Calculated properties

r²SCAN predicts that P substituting for S (site 1 of 5) in a sheet of TiSn4S5Se5 (1 in 10) has an E_vac − E_F of 6.30 eV.
SG4 gives the neutral point defect Hf(Mg) in ZnPtHfMg (F-43m) (32-atom cell) a DOS within ~0.4 eV of E_F of 0.372 states/eV per atom.
DD-RSH-CAM predicts that the point defect Zn(Ca) in pyrochlore Ta2Ca2O7 (1 in 8) has a computed widest DOS gap near the Fermi level E_F of 5.138 eV and a computed HOMO-LUMO energy gap ΔE_HL of 5.138 eV.
HSE06 predicts that the point defect As(N) (site 1 of 4) in In7ScN8 (C2/m) (1 in 16) has a computed widest DOS gap near the Fermi level E_F of 0.410 eV and a computed HOMO-LUMO energy gap ΔE_HL of 0.410 eV.
BEEF-vdW predicts that the (111) face of Al2Ti6C (Fm-3m) (18.9 Å film) has a net magnetic moment μ of 0.22 μB/atom.
WC gives the (110) face of Au2PtMg3 (P4/mmm) (4.5 Å film) (remark: doubtful) a DOS within ~0.2 eV of E_F of 0.435 states/eV per atom.
HISS gives Y3LaPo4 (Pm-3m) a mean atomic volume of 32.7 Å³ per atom.
PBEsol+SOC gives the (110) face of SnRuMnTi (F-43m) (4.3 Å film) (remark: doubtful) a surface energy σ of 1.77 J/m2.